DFT results

Formula; System; Theory; Remark; E_seg^FS (substitutional site in bulk Cu → as-cleaved surface site, negative = bound) [eV]
manganese impurity at the CSL Σ9 (221)[1-10] symmetric tilt boundary in fcc copper; one solute atom per 0.77 nm²; r2SCAN; not checked against measurements; -0.10